First-principles data

| Formula | Symmetry | Method | Result |
|---|---|---|---|
| Sr<sub>2</sub>CoSbO<sub>6</sub> | P-1, #2 | DFT-r2SCAN | enthalpy of formation -2.21 eV per atom |
| KGd<sub>2</sub>CuS<sub>4</sub> | Cmcm, #63 | r2SCAN+rVV10 | calculated electronic band gap 1.16 eV |